## Pt5ZnAs (P4/mmm)
r2SCAN results
ħω_p (intraband, unscreened): 4.31 eV
energy of the lowest plasmon mode: 21.39 eV
localised surface plasmon Q factor (−ε_1/ε_2) for 633 nm light: 0.24
solar absorptance of an opaque sample: 35 %
fraction of daylight transmitted by a 10-nm-thick film: 13 %
width of the hyperbolic frequency range: 0.00 eV

## Ag5Zn8 (I-43m)
r2SCAN results
ħω_p (intraband, unscreened): 5.99 eV
energy of the lowest plasmon mode: 9.60 eV
localised surface plasmon Q factor (−ε_1/ε_2) for 633 nm light: 0.60
solar absorptance of an opaque sample: 26 %
fraction of daylight transmitted by a 10-nm-thick film: 13 %
mean imaginary dielectric constant ε₂ due to interband transitions at wavelengths of 800 to 2500 nm: 48